Simulation summary

Compound, Space group, System, Theory, Remark, Result
Ba3SrAg4Se6, Cm, "-1.5% biaxial strain in the (100) plane, other dimensions held", B3PW91, -, calculated bandgap energy 2.36 eV
Zn₂NbHf, "Fm-3m, cubic", -, DFT (LDA), -, cell volume per atom 15.9 Å3/atom
Sb₂O₃, "P2₁/c, monoclinic", "-3.6% biaxial strain in the (010) plane, other dimensions held", r²SCAN+D3(BJ), doubtful: it relaxed to a cell whose proportions differ from the given one's by over 8%, avg. in-plane stress (+ = tension) -5.048 GPa
GaZn₂AgS₄, "I-42m, tetragonal", -, DFT (PBEsol), -, C13 64.62 GPa; C33 96.89 GPa; C44 38.35 GPa; Poisson's ratio (Hill) 0.335; longitudinal acoustic velocity (polycrystalline average) 5.022 km/s; transverse acoustic velocity vT in polycrystalline form 2.499 km/s
MgC2, P42/mnm, +0.5% biaxial strain in the (001) plane, DFT (PBEsol), -, total energy per atom referenced to zero strain 0.430 meV atom⁻¹; avg. in-plane stress (+ = tension) 1.139 GPa
PbHgSSe, "P6₃mc, hexagonal", -, PET-OMat-S (machine-learned potential), without LO-TO splitting, highest-frequency Γ mode without LO–TO splitting 178 cm⁻¹
SnTi₂ZrS₈, "P2/m, monoclinic", -0.75% biaxial strain in the (001) plane, rVV10, -, cell volume per atom 21.4 Å3/atom
Ta₆Te₃S, "Amm2, orthorhombic", -3% uniaxial strain along [010], MGGAC, -, density of electronic states g(E) within roughly 0.2 eV on either side of the Fermi level 0.552 states/eV per atom
Ge₃S₅Te, "P31m, trigonal", -, rSCAN, -, me* 0.33 m0
1T-MnSe2, P-3m1, -, rVV10, -, softest optical mode frequency at q = 0 (negative if unstable) 135.4 cm⁻¹
AgPdEr₂, "P4/mmm, tetragonal", -, MACE-MPA-0 (machine-learned potential), -, E_form -0.64 eV/atom
MoSnPtS6, Cm, -, r²SCAN+rVV10, -, average nearest-neighbor distance at the 6-coordinate Mo site 2.443 Å